formula & space group & system & functional & calculated band gap [eV] \\
\hline
rhombohedral InGa$_4$AlP$_6$ & R3 & +2% biaxial strain in the (0001) plane & r²SCAN+D3(BJ) & 1.40 \\
tetragonal ordered PbZr$_{0.5}$Ti$_{0.5}$O$_3$ & I4mm & - & DFT-HSE06 & 3.42 \\
tetragonal Ba$_2$AlSbO$_6$ & P4/mmm & - & HSEsol & 1.37 \\
hexagonal KCaCO$_3$F & P-6m2 & - & DFT-r2SCAN & 4.96 \\